Computed values

r2SCAN predicts that AlP$_{2}$O$_{6}$NH$_{3}$F [P3, #143] has a bulk modulus of 47 GPa.
r2SCAN+rVV10 gives ordered In$_{2}$Se$_{2.5}$S$_{0.5}$ [Imm2, #44] a bulk modulus of 51 GPa.